DFT results

| crystal | symmetry | case | method | remark | result |
|---|---|---|---|---|---|
| diffusion of the interstitial C along the coincidence interface of IrAl(110) with Ta-terminated WC-type TaN(0001) | - | matched at 9:16 surface cells, rotated by 5.9°, TaN strained by -0.4% and -4.2% | RPBE | the same calculation in r2SCAN missed its lab check; an idealized interface | ΔE_m ([001]) 2.28 eV; ΔE_m ([1-10]) 2.28 eV; lowest-direction migration energy relative to bulk 2.13 eV; migration barrier in the easiest direction minus the bulk's, plus the segregation energy -1.65 eV |
| cubic titanium monocarbide (TiC) | Fm-3m, #225 | Ta_{i} migration | r2SCAN | not checked against measurements; a lower path may be missing | migration energy for three-dimensional diffusion 3.55 eV; dissolution energy of Ta at the rate-limiting saddle point (reference: bulk tantalum) 11.00 eV; activation energy for migration as a true interstitial, with no stop on a host atom's site 0.80 eV |
| diffusion of the interstitial C along the coincidence interface of RuAl(110) with Si-terminated 3C-SiC(111) | - | matched at 13:20 surface cells, rotated by 16.1°, SiC strained by 0.8% and -1.3% | r2SCAN | this method missed its lab check; an idealized interface | ΔE_m ([001]) 1.69 eV; ΔE_m ([1-10]) 1.69 eV; lowest-direction migration energy relative to bulk -0.03 eV; migration barrier in the easiest direction minus the bulk's, plus the segregation energy -0.20 eV |
| hexagonal molybdenum phosphide (MoP) | P-6m2, #187 | Pd_{i} migration | r2SCAN | not checked against measurements | migration barrier E_m (∥ [001]) 1.91 eV; migration energy for three-dimensional diffusion 1.92 eV; dissolution energy of Pd at the rate-limiting saddle point (reference: bulk palladium) 7.03 eV |
| cubic diamond (carbon) | - | As_{i} migration, path: the lowest for long-range travel, charge -1 | r2SCAN | a change of spin could lower the barrier | diffusion energy barrier 8.08 eV |
| diffusion of the interstitial N along the coincidence interface of C54 TiSi2(001) with Ru(0001) | - | matched at 1:3 surface cells, rotated by 29.9°, Ru strained by 2% and 1.4%, with a the shortest axis and c the longest | RPBE | the same calculation in r2SCAN missed its lab check; an idealized interface | ΔE_m ([110]) 0.63 eV; in-plane migration barrier perpendicular to [110] 0.73 eV; lowest-direction migration energy relative to bulk -0.19 eV; migration barrier in the easiest direction minus the bulk's, plus the segregation energy -0.48 eV |
| diffusion of the pair of substitutional Zn and a vacancy on Si sites along the coincidence interface of tetragonal MoSi2(110) with Ti-terminated TiN(111) | - | matched at 4:9 surface cells, rotated by 0.1°, TiN strained by 0.9% and 0.6% | PBEsol | the same calculation in r2SCAN missed its lab check; an idealized interface | ΔE_m ([-111]) 1.97 eV; in-plane migration barrier perpendicular to [-111] 1.97 eV; lowest-direction migration energy relative to bulk 1.38 eV |
| cubic hafnium mononitride (HfN) | Fm-3m, #225 | Ga diffusion via vacancies, on Hf's site, paired with a vacancy of Hf | r2SCAN | not checked against measurements; activation energies built on it missed their lab check | migration energy for three-dimensional diffusion 3.40 eV; highest saddle-point energy for solute jumps, relative to the most stable solute–vacancy pair 0.93 eV |